Computed values

formula, functional, remark, result
tetragonal CdZnTe₂ (100) [zincblende (110)]/wurtz-stannite AgCd₂GaS₄ (100) junction, r2SCAN+rVV10, -, work of separation 0.37 J/m²; shortest distance across 2.64 Å; interface dipole -0.25 eV
tetragonal AlInAs₂ (100) [zincblende (110)]/cubic Ge (110) interface, r2SCAN+rVV10 with dielectric-dependent hybrid r2SCAN band edges, not checked against measurements, valence offset (film less substrate) -0.87 eV; conduction offset (film less substrate) 0.11 eV
trigonal HfTe₂ (0001)/rhombohedral ScAlCO (011̄2) junction, r2SCAN+rVV10, this method failed a lab check: work of separation, work of separation 0.43 J/m²
tetragonal BaTiO₃ (110)/tetragonal SnO₂ (100) interface, r2SCAN+rVV10 with HSE06 band edges, -, valence offset (film less substrate) 0.58 eV; conduction offset (film less substrate) 1.01 eV
rutile RuO₂ (110) on top of hexagonal BN (0001), r2SCAN+rVV10 with HSE06 band edges, this method failed a lab check: a barrier's change between two metals on one substrate, electron barrier 4.64 eV; hole barrier 0.88 eV
orthorhombic Sn₂S₃ (001)/β-BaCu₄S₃ (011) interface, r2SCAN+rVV10 with HSE06 band edges, -, valence offset (film less substrate) -0.56 eV; conduction offset (film less substrate) -0.20 eV
SrTiO₃/Pb₀.₅Sr₀.₅TiO₃ interface on KTaO₃(001), a dielectric-dependent hybrid with spin–orbit coupling, this method failed a lab check: barrier for electrons, electron barrier from the first layer into the second -0.085 eV
KNbO₃/Ag₀.₅K₀.₅SbO₃ interface on SrTiO₃(001), a dielectric-dependent hybrid with spin–orbit coupling, this method failed a lab check: barrier for electrons, electron barrier from the first layer into the second -1.331 eV